Computed values

- initially bare Si(100), with buckled dimers (p(2×2)), then modified (added HF: 3.4 per nm²), recoil ejection of H from the surface, kick along the outward normal to the H atom, which has 1 H-Si bond to the surface and lies 0.08 Å below the highest atom, 1.18 nm² cell at 0 K: r²SCAN (remark: Bader's method divides the host's own bonds unreliably) mean Bader charge on the bonded Si neighbors before the kick 0.61 e